Calculated properties

Hf3ZrO2S2 in P3m1
functional: DFT (PBEsol)
density of states within about 0.2 eV of the Fermi energy: 0.350 states/eV per atom
G_VRH: 92.11 GPa
aggregate Young's modulus Y (VRH): 237.4 GPa
elastic stiffness coefficient c11: 287.4 GPa
elastic stiffness coefficient c12: 125.3 GPa
elastic stiffness coefficient c13: 145.1 GPa

CsLiZnF6 in P312
functional: r2SCAN+SOC
density of states within about 0.2 eV of the Fermi energy: 1.106 states/eV per atom

Zr6PtSb2 in P-62m
functional: r2SCAN+SOC
density of states within about 0.2 eV of the Fermi energy: 0.627 states/eV per atom

TiCu2Zn in Fm-3m, No. 225, constrained to the ZrCu2Zn lattice
functional: DFT (LDA)
density of states within about 0.2 eV of the Fermi energy: 0.453 states/eV per atom
average vF: 4.217 10⁵ m/s
G_VRH: 42.28 GPa
aggregate Young's modulus Y (VRH): 110.5 GPa
elastic stiffness coefficient c11: 118.3 GPa
elastic stiffness coefficient c12: 84.06 GPa

Au4SiP in R-3m, No. 166
functional: optB88-vdW
density of states within about 0.2 eV of the Fermi energy: 0.407 states/eV per atom

Mn2FeAl in P4/mmm
functional: LDA (VWN)
density of states within about 0.2 eV of the Fermi energy: 0.888 states/eV per atom
average vF: 2.499 10⁵ m/s
spin polarization near the Fermi level: 10.06 %
largest local magnetic moment (spin contribution): 1.775 μ_B

NbVPd8 in Cmmm, No. 65
functional: DFT (PBEsol)
density of states within about 0.2 eV of the Fermi energy: 1.070 states/eV per atom
G_VRH: 75.27 GPa
aggregate Young's modulus Y (VRH): 201.2 GPa
Poisson's ratio (Hill): 0.337
longitudinal wave speed cL in a polycrystal: 5.202 km s⁻¹
polycrystalline transverse sound velocity: 2.580 km s⁻¹

TaV3 in Fm-3m, No. 225
functional: OFR2
density of states within about 0.2 eV of the Fermi energy: 1.745 states/eV per atom
average vF: 3.745 10⁵ m/s

Ca2Ag3Au in R-3m, No. 166, constrained to the Ca2Pd3Au lattice
functional: DFT (PBEsol)
density of states within about 0.2 eV of the Fermi energy: 0.587 states/eV per atom

Pt2AgGa2 in P-3m1, No. 164
functional: DFT (PBEsol)
density of states within about 0.2 eV of the Fermi energy: 0.340 states/eV per atom

ZrRh2Pd in P4/mmm, No. 123, constrained to the TiRh2Pd lattice
functional: hybrid DFT (HSE06)
density of states within about 0.2 eV of the Fermi energy: 0.578 states/eV per atom
average vF: 5.551 10⁵ m/s

TaSi3C4 in R3m, No. 160
functional: hybrid DFT (HSE06)
density of states within about 0.2 eV of the Fermi energy: 0.255 states/eV per atom